1. amorphous InGaZnO_x (In/Ga/Zn molar ratio 3/1/2), In atom (neighbours O at 2.04, 2.08, 2.19 and 2.20 Å; nearest metal Zn at 3.01 Å; 1.9 Å from the defect) with the most spin in its sphere at an O vacancy (charge +1; the missing O was bonded to 4 In; nearest metals In at 1.9 Å, In at 2.2 Å, In at 2.3 Å, In at 2.4 Å and Ga at 3.4 Å): r²SCAN (remark: not checked against measurements; a learned potential made the glass; it may ionize in a larger cell; this method's Ga and In couplings were 30 to 70% too small in two measured radicals; the isotropic part lacks core polarization) isotropic ¹¹⁵In hyperfine coupling 2641 MHz, principal ¹¹⁵In hyperfine value (smallest in size) 2568 MHz, principal ¹¹⁵In hyperfine value (middle in size) 2570 MHz, principal ¹¹⁵In hyperfine value (largest in size) 2786 MHz
2. amorphous InGaZnO4 (cooled at 270 K/ps), In atom (neighbours O at 2.06, 2.07, 2.09, 2.18 and 2.46 Å; nearest metal In at 3.15 Å; 2.09 Å from the defect) at an O vacancy (charge +1; the missing O was bonded to 2 In and 1 Ga; nearest metals In at 2.0 Å, In at 2.1 Å, Ga at 2.3 Å, Ga at 3.5 Å and In at 3.8 Å): HSE06 on r2SCAN geometries (remark: not checked against measurements; a learned potential made the glass; this method's Ga and In couplings were 30 to 70% too small in two measured radicals; the isotropic part lacks core polarization; this form is never the stable one in HSE06) isotropic ¹¹⁵In hyperfine coupling 225 MHz, principal ¹¹⁵In hyperfine value (smallest in size) 215 MHz, principal ¹¹⁵In hyperfine value (middle in size) 215 MHz, principal ¹¹⁵In hyperfine value (largest in size) 245 MHz
3. amorphous InGaZnO_x (In/Ga/Zn molar ratio 2/1/1), metal with the most spin at an O vacancy (charge +1): r²SCAN (remark: not checked against measurements; a learned potential made the glass; this method's Ga and In couplings were 30 to 70% too small in two measured radicals; the isotropic part lacks core polarization; such forms are almost never the stable ones; most sites may ionize in a larger cell) isotropic ¹¹⁵In hyperfine coupling (mean over 17 sites where that is In) 2411 MHz, isotropic ¹¹⁵In hyperfine coupling (lowest of 17 sites where that is In) 1290 MHz, isotropic ¹¹⁵In hyperfine coupling (highest of 17 sites where that is In) 4032 MHz, scatter (1σ) of the isotropic ¹¹⁵In hyperfine coupling (over 17 sites where that is In) 946 MHz, isotropic ¹¹⁵In hyperfine coupling (mean over the 10 sites where it's bonded to 4 O) 2750 MHz, isotropic ¹¹⁵In hyperfine coupling (mean over the 7 sites where it's bonded to 5 O) 1927 MHz
4. amorphous oxide of In and Zn in the atomic ratio 2:1, In atom (neighbours O at 2.12, 2.14, 2.15, 2.32, 2.40 and 2.45 Å; nearest metal Zn at 2.94 Å; 4.39 Å from the defect) at an O vacancy (charge +1; the missing O was bonded to 3 In; nearest metals In at 2.0 Å, In at 2.1 Å, In at 2.9 Å, In at 3.2 Å and In at 3.7 Å): r²SCAN (remark: not checked against measurements; a learned potential made the glass; it may ionize in a larger cell; this method's Ga and In couplings were 30 to 70% too small in two measured radicals; the isotropic part lacks core polarization; this form is never the stable one in HSE06) isotropic ¹¹⁵In hyperfine coupling 145 MHz, principal ¹¹⁵In hyperfine value (smallest in size) 144 MHz, principal ¹¹⁵In hyperfine value (middle in size) 144 MHz, principal ¹¹⁵In hyperfine value (largest in size) 147 MHz
5. amorphous InGaZnO_x (In/Ga/Zn molar ratio 1/1/2), In atom (neighbours O at 2.07, 2.10, 2.13, 2.14 and 2.36 Å; nearest metal Ga at 3.13 Å; 4.28 Å from the defect) at an O vacancy (charge +1; the missing O was bonded to 1 In, 1 Ga and 2 Zn; nearest metals Zn at 1.8 Å, In at 2.0 Å, Zn at 2.3 Å, Ga at 2.5 Å and Zn at 3.2 Å): r²SCAN (remark: not checked against measurements; a learned potential made the glass; it may ionize in a larger cell; this method's Ga and In couplings were 30 to 70% too small in two measured radicals; the isotropic part lacks core polarization; this form is never the stable one in HSE06) isotropic ¹¹⁵In hyperfine coupling 86.8 MHz, principal ¹¹⁵In hyperfine value (smallest in size) 85.8 MHz, principal ¹¹⁵In hyperfine value (middle in size) 86.4 MHz, principal ¹¹⁵In hyperfine value (largest in size) 88.4 MHz
6. amorphous InGaZnO_x (In/Ga/Zn molar ratio 2/1/2), In atom (neighbours O at 2.07, 2.07, 2.09, 2.21 and 2.41 Å; nearest metal Zn at 2.89 Å; 4.46 Å from the defect) at an O vacancy (charge +1; the missing O was bonded to 1 In and 3 Zn; nearest metals Zn at 1.6 Å, Zn at 1.9 Å, In at 2.5 Å, Zn at 3.2 Å and Zn at 3.5 Å): HSE06 on r2SCAN geometries (remark: not checked against measurements; a learned potential made the glass; this method's Ga and In couplings were 30 to 70% too small in two measured radicals; the isotropic part lacks core polarization; this form is never the stable one in HSE06) isotropic ¹¹⁵In hyperfine coupling 68.2 MHz, principal ¹¹⁵In hyperfine value (smallest in size) 67.0 MHz, principal ¹¹⁵In hyperfine value (middle in size) 67.1 MHz, principal ¹¹⁵In hyperfine value (largest in size) 70.5 MHz
7. amorphous oxide of In and Ga in the atomic ratio 2:1, In atom (neighbours O at 2.10, 2.15, 2.16, 2.20, 2.25 and 2.46 Å; nearest metal In at 3.13 Å; 5.1 Å from the defect) at an O vacancy (charge +1; the missing O was bonded to 2 In and 1 Ga; nearest metals In at 1.8 Å, In at 2.1 Å, Ga at 2.6 Å, Ga at 3.2 Å and Ga at 3.4 Å): r²SCAN (remark: not checked against measurements; a learned potential made the glass; this method's Ga and In couplings were 30 to 70% too small in two measured radicals; the isotropic part lacks core polarization; this form is never the stable one in HSE06) isotropic ¹¹⁵In hyperfine coupling 141 MHz, principal ¹¹⁵In hyperfine value (smallest in size) 137 MHz, principal ¹¹⁵In hyperfine value (middle in size) 137 MHz, principal ¹¹⁵In hyperfine value (largest in size) 149 MHz
8. amorphous InGaZnO_x (In/Ga/Zn molar ratio 5/1/3), In atom (neighbours O at 2.06, 2.13 and 2.17 Å; nearest metal Zn at 2.71 Å; 2.14 Å from the defect) with the most spin in its sphere at an O vacancy holding one H (charge 0; as H on metal; the missing O was bonded to 2 In, 1 Ga and 1 Zn; nearest metals Ga at 2.0 Å, In at 2.1 Å, In at 2.2 Å, Zn at 2.4 Å and In at 3.4 Å): LAK on r2SCAN geometries (remark: not checked against measurements; a learned potential made the glass; the isotropic part lacks core polarization; this form is never the stable one in HSE06) isotropic ¹¹⁵In hyperfine coupling 5605 MHz, principal ¹¹⁵In hyperfine value (smallest in size) 5492 MHz, principal ¹¹⁵In hyperfine value (middle in size) 5494 MHz, principal ¹¹⁵In hyperfine value (largest in size) 5830 MHz